Calculated properties

Crystal	Space group	Functional	Formation energy per atom [eV/atom]
CuBSeS	Cc, #9	DFT-r2SCAN	-0.31
ilmenite IrMnO3	-	r²SCAN+U	-1.34